Computed values

We ran HSE on the neutral Va_{Mg} defect (site 1 of 4) in Mg4Sn3Ge3O16 (space group P3m1) (26-atom supercell, elemental reference states) (remark: doubtful: it includes the strain energy of another functional's geometry) and found that its formation energy is 10.3 eV.
When the neutral Va_{Ga} defect (site 4 of 7) in InGa7As3Sb5 (space group Pm) (32-atom supercell, elemental reference states) is calculated with mBEEF (remark: doubtful: it includes the strain energy of another functional's geometry), the formation energy is 2.2 eV.
We ran r²SCAN on the neutral Va_{Zr} defect in ZrTi2N3 (space group P-3m1) (48-atom supercell, elemental reference states) and found that its formation energy is 2.5 eV.
We ran r2SCAN+rVV10 on the neutral Va_{Pb} defect in PbSnS2 (space group P3m1) (36-atom supercell, elemental reference states) and found that its formation energy is 1.4 eV.